HSE06 run on an O vacancy near the interface of SiO2 on 4H-SiC(1-100), 4.6 Å into the amorphous SiO2 from interface 2, at a site bonded to 2 Si (remark: one site in one model; shallow levels aren't counted) finished: equilibrium charge state for EF = E_VBM of 4H-SiC = 2 e, equilibrium charge state at EF = EC in 4H-SiC = 0.00 e